Computed values

Formula; Symmetry; System; Theory; O nearest-neighbour distance at the dislocation core (q = 0) [Å]; q_Löwdin(O) at the dislocation core, defect charge q = 0 [e]; Lowest-energy site to core center distance (q = 0) [Å]; Excess Voronoi volume of its most stable site in the clean dislocation core, for charge state 0 [%]
cubic SiC; F-43m, cubic; O_i at the 90° Si-core Shockley partial, Burgers vector 1/6⟨112⟩, line along ⟨110⟩, glide plane (111), core structure: glide set, with the double-period reconstruction, one defect per 12.3 Å of line; r2SCAN; 1.58; -0.82; 1.1; 6.3